{"formula": "tetragonal Zr2Si", "sg": "I4/mcm, tetragonal", "case": "vacancy-mediated Zr self-diffusion jump, jump vector (0.18, -0.5, 0) in fractional coordinates, jump length 3.53 Å", "xc": "DFT (PBEsol)", "remark": "not checked against measurements; not relaxed in its magnetic state", "migration barrier [eV]": 2.94}
{"formula": "cubic CoSi2", "sg": "Fm-3m, cubic", "case": "vacancy-mediated Si self-diffusion jump, jump vector (0, 0, 0.5) in fractional coordinates, jump length 2.66 Å", "xc": "DFT (PBEsol)", "remark": "not checked against measurements; may depend on the cell's size", "migration barrier [eV]": 1.69}
{"formula": "orthorhombic RhSi", "sg": "Pnma, orthorhombic", "case": "vacancy-mediated Rh self-diffusion jump, jump vector (0, -0.5, 0.4) in fractional coordinates, jump length 3.01 Å", "xc": "DFT (r2SCAN)", "remark": "not checked against measurements", "migration barrier [eV]": 3.34}
{"formula": "hexagonal Ru", "sg": "P6_3/mmc, hexagonal", "case": "vacancy-mediated jump of one Mg solute atom into an adjacent vacant Ru site, jump vector (0.33, 0.67, 0.5) in fractional coordinates, jump length 2.64 Å", "xc": "DFT (PBEsol)", "remark": "not checked against measurements", "migration barrier [eV]": 0.72}
{"formula": "cubic W", "sg": "Im-3m, cubic", "case": "vacancy-mediated jump of one Ni solute atom into an adjacent vacant W site, jump vector (0.5, 0.5, 0.5) in fractional coordinates, jump length 2.74 Å", "xc": "RPBE", "remark": "not checked against measurements; not relaxed in its magnetic state", "migration barrier [eV]": 0.68}
{"formula": "orthorhombic Ru2Si", "sg": "Pnma, orthorhombic", "case": "vacancy-mediated Si self-diffusion jump, jump vector (-0.5, 0, -0.3) in fractional coordinates, jump length 3.47 Å", "xc": "RPBE", "remark": "not checked against measurements", "migration barrier [eV]": 2.94}
{"formula": "orthorhombic YSi", "sg": "Cmcm, orthorhombic", "case": "vacancy-mediated Si self-diffusion jump, jump vector (-1, 0, 0) in fractional coordinates, jump length 4.28 Å", "xc": "RPBE", "remark": "not checked against measurements; not relaxed in its magnetic state", "migration barrier [eV]": 3.92}
{"formula": "Ni5Al3", "sg": "Cmmm", "case": "jump of one host Ni atom into a neighboring Ni vacancy, 2.6 Å jump with fractional vector 0.28, 0, 0.5, from the 2a Ni site to the 4h Ni site, with the a axis shorter than b", "xc": "DFT (r2SCAN)", "remark": "not checked against measurements", "migration barrier [eV]": 1.93, "saddle-point energy relative to the final state of the forward jump [eV]": 1.56}
{"formula": "cubic Ta", "sg": "Im-3m, cubic", "case": "vacancy-mediated jump of one Sb solute atom into an adjacent vacant Ta site, jump vector (0.5, 0.5, 0.5) in fractional coordinates, jump length 2.86 Å", "xc": "DFT (PBEsol)", "remark": "not checked against measurements", "migration barrier [eV]": 0.61}
{"formula": "Au", "sg": "Fm-3m", "case": "jump of one solute Ag atom into a neighboring Au vacancy, 2.92 Å jump with fractional vector 0, 0.5, 0.5", "xc": "DFT (PBEsol)", "remark": "not checked against measurements", "migration barrier [eV]": 0.62}
{"formula": "orthorhombic ScSi", "sg": "Cmcm, orthorhombic", "case": "vacancy-mediated Si self-diffusion jump, jump vector (0, 0, -1) in fractional coordinates, jump length 3.67 Å", "xc": "RPBE", "remark": "not checked against measurements; not relaxed in its magnetic state", "migration barrier [eV]": 3.15}
{"formula": "tetragonal TiAl3", "sg": "I4/mmm, tetragonal", "case": "vacancy-mediated Al self-diffusion jump, diffusion step of 2.71 Å between crystallographically equivalent Al sites, Wyckoff position 4d, displacement -0.5, -0.5, 0 in lattice coordinates, Strukturbericht D0_22", "xc": "DFT (PBEsol)", "remark": "not checked against measurements", "migration barrier [eV]": 0.51}